{"formula": "GaHgZnKSe₄", "sg": "I4̄", "xc": "MACE-MPA-0 (machine-learned potential)", "remark": "doubtful: the cell and its end members may not have kept one structure", "mixing energy relative to KZn₂GaSe₄ and KHg₂GaSe₄ in the I4̄ structure [meV atom⁻¹]": 5.842}
{"formula": "AlInGa4P4Sb2", "sg": "C2", "xc": "DFT (PBEsol)", "hole effective mass (harmonic mean over directions) [m0]": 0.145, "GH [GPa]": 37.76, "E_VRH [GPa]": 95.67, "highest zone-center phonon frequency of the computed cell [cm^-1]": 399.0, "mixing energy relative to InGa₂P₂Sb and AlGa₂P₂Sb in the Imm2 structure [meV atom⁻¹]": -0.587, "Poisson's ratio (Voigt–Reuss–Hill average)": 0.267}
{"formula": "AuAlOSe", "sg": "Cmme", "xc": "DFT (PBEsol)", "cell volume per atom [Å^3/atom]": 15.7}
{"formula": "SnAlMn", "sg": "Pnma", "xc": "TPSS", "calculated minimum direct band gap [eV]": 0.666}
{"formula": "Hg₂MgSe₂Te", "sg": "Imm2", "xc": "DFT (PBEsol)", "cell volume per atom [Å^3/atom]": 29.9}
{"formula": "PtSnHfSe₆", "sg": "Cm", "xc": "rVV10", "GH [GPa]": 18.81, "E_VRH [GPa]": 48.06, "Poisson's ratio (Voigt–Reuss–Hill average)": 0.277, "hole effective mass (harmonic mean over directions) [m0]": 0.332}
{"formula": "hexagonal Sb2Te", "sg": "P-3m1", "case": "+1.5% biaxial strain in the (10-10) plane, other dimensions held", "xc": "HSE06+D3(BJ)", "E_strain [meV atom⁻¹]": 4.510, "mean in-plane stress σ∥ (positive = tensile) [GPa]": 1.576}
{"formula": "SnMnLi₂Se₄", "sg": "I4̄", "case": "biaxially strained by -1.5% in the (001) plane", "xc": "hybrid DFT (HSE06)", "unit-cell edge length a [Å]": 5.880, "c lattice constant [Å]": 11.76, "crystallographic density Dx [g/cm3]": 4.111, "nearest-neighbor distance averaged over all atoms [Å]": 2.539, "min. Mn–1NN distance [Å]": 2.554, "first-shell Mn bond distance (max.) [Å]": 2.554, "experiment": "unstrained SnMnLi2Se4 (orthorhombic): density 4.126 g/cm³ (calculated from X-ray cell)"}
{"formula": "Al₃N₂P", "sg": "P3m1", "xc": "DFT-LDA", "density of electronic states g(E) within roughly 0.2 eV on either side of the Fermi level [states/eV per atom]": 0.133}
{"formula": "La3CoSn", "sg": "Pm-3m", "case": "-0.8% biaxial strain in the (111) plane", "xc": "DFT (PBEsol)", "density of electronic states g(E) within roughly 0.2 eV on either side of the Fermi level [states/eV per atom]": 0.761, "E_strain [meV atom⁻¹]": 1.302, "mean in-plane stress σ∥ (positive = tensile) [GPa]": -0.916}
{"formula": "WTiBaO₆", "sg": "P312", "xc": "DFT (PBEsol)", "remark": "without LO-TO splitting", "highest optical phonon frequency at Γ [cm^-1]": 789}
{"formula": "Cu₂ScLuO₂S₂", "sg": "P4mm", "xc": "DFT (PBEsol)", "cell volume per atom [Å^3/atom]": 13.7}